DFT results

Compound  Symmetry  System  Theory  Result
K2AuP  Cmcm  -  DD-r²SCANH with spin-orbit coupling  DD-r2SCANH minimum direct gap minus fundamental gap 0.00 eV
Sc8RuAg2  C2/m  (601) surface plane  DFT (r2SCAN)  surface energy γ 1.2 J/m²